1. Rb₃Mn₂Cl₈ [C2/m, No. 12]: HSE06 theoretical E_gap 0.00 eV
2. Li₃Zn(CO₃)(PO₄) [P2₁, No. 4]: r2SCAN E_f -2.16 eV/atom
3. Hf₆ZnAl [P4/mmm, No. 123]: r2SCAN Hf 5d electron count per atom (filled states) 3.2, occupied Hf 5d band centre relative to EF -1.66 eV, Zn 3d electron count per atom (filled states) 9.9, occupied Zn 3d band centre relative to EF -6.97 eV, Al 3p electron count per atom (filled states) 2.4, occupied Al 3p band centre relative to EF -2.57 eV
4. Ca2Ni3B6 [Cmmm]: r2SCAN shear elastic modulus 126 GPa, Young's modulus of elasticity 301 GPa, ν 0.20, crystal density 4.63 g/cm³, modulus of hydrostatic compression 166 GPa, universal anisotropy index A^U 0.16
5. K(NH₃)₂NH₂ [C222₁, No. 20]: r2SCAN+rVV10 shifted to the HSE06 gap na(589 nm) 1.57, n (E ∥ b, λ = 589 nm) 1.64, c-axis refractive index at 589 nm 1.55
6. BiSc2NbO8 [Cmmm]: HSE06 theoretical Eg^dir 1.86 eV, theoretical band-gap energy (incl. SOC) 1.90 eV, theoretical Eg^dir (with SOC) 1.90 eV
7. KAu₄In₆ [P-6m2, No. 187]: r2SCAN CIE 1976 lightness 88, color coordinate a* 2, b* value 1, CIE 1976 a,b chroma 2
8. RbMgZnF₆ [Imma, No. 74]: r2SCAN E_f -2.83 eV/atom
9. Ba6Al5N [R-3c]: r2SCAN Ba 5p electron count per atom (filled states) 6.0, occupied Ba 5p band centre relative to EF -14.09 eV, Al 3p electron count per atom (filled states) 2.7, occupied Al 3p band centre relative to EF -1.75 eV, N 2p electron count per atom (filled states) 4.7, occupied N 2p band centre relative to EF -2.02 eV
10. RuIrBi₆ [C2/m, No. 12]: r2SCAN+rVV10 E_f 0.04 eV/atom
11. Mg₈Pt₂Ag [C2/m, No. 12]: r2SCAN bulk resistivity times mean free path along the axis where the product is largest 18.9 ×10⁻¹⁶ Ω m²
12. Ca2IrZn3Ga4 [P-4m2]: r2SCAN interband part of Im ε(ω) at a photon energy of 0.5 eV 60, interband part of Im ε(ω) at a photon energy of 0.75 eV 41, interband part of Im ε(ω) at a photon energy of 1 eV 42, interband part of Im ε(ω) at a photon energy of 1.25 eV 28, interband part of Im ε(ω) at a photon energy of 1.5 eV 22, interband part of Im ε(ω) at a photon energy of 2 eV 14
13. Re₃P₄ [C2/m, No. 12]: r2SCAN CIE 1976 lightness 72, color coordinate a* 0.00, b* value 1, CIE 1976 a,b chroma 1
14. NaLiCu2I4 [I-42m]: r2SCAN+rVV10 shifted to the HSE06 gap RI (long-wavelength limit) 1.98, high-frequency dielectric constant 3.90, n at 589 nm 2.04, Δn(λ → ∞) 0.037, refractive-index anisotropy at 589 nm 0.048, Abbe number 19
15. La₂Co₂AlC [Immm, No. 71]: r2SCAN electronic DOS at the Fermi energy 0.56 per eV per atom
16. C13H15BrO3 [P21]: r2SCAN+rVV10 E_f -0.19 eV/atom
17. ScNiPt₂ [I4/mmm, No. 139]: r2SCAN net magnetization 0.19 μ_B/atom
18. Rb₃Cd₂NiCl₉ [P-3m1, No. 164]: r2SCAN+U+rVV10 largest spin magnetic moment in an atom-centered sphere 1.68 μB
19. HfZrTiPd₄As₄ [Pm, No. 6]: r2SCAN Pd 4d electron count per atom (filled states) 9.2, occupied Pd 4d band centre relative to EF -3.73 eV, As 4s electron count per atom (filled states) 1.6, occupied As 4s band centre relative to EF -12.07 eV, As 4p electron count per atom (filled states) 3.7, occupied As 4p band centre relative to EF -4.14 eV
20. Hf₂GeSb [R3m, No. 160]: r2SCAN Hf 5d electron count per atom (filled states) 3.1, occupied Hf 5d band centre relative to EF -2.42 eV, Ge 4s electron count per atom (filled states) 1.3, occupied Ge 4s band centre relative to EF -8.99 eV, Ge 4p electron count per atom (filled states) 3.1, occupied Ge 4p band centre relative to EF -2.79 eV
21. C₉H₁₇NO₆ [P2₁, No. 4]: r2SCAN+rVV10 closest H–O contact distance 0.97 Å, closest H–N contact distance 1.03 Å, closest C–H contact distance 1.09 Å, closest C–O contact distance 1.22 Å
22. RbCuIrBr₆ [C2, No. 5]: r2SCAN+rVV10 local magnetic moment on Cu 0.48 μB, local magnetic moment on Ir 0.09 μB
23. NbP2S6 [P1]: r2SCAN+rVV10 45 component of the elastic stiffness tensor in Voigt notation -0.4 GPa, 46 component of the elastic stiffness tensor in Voigt notation -3.0 GPa, 56 component of the elastic stiffness tensor in Voigt notation -0.3 GPa
24. Sc2AlSi [Amm2]: r2SCAN E_f -0.66 eV/atom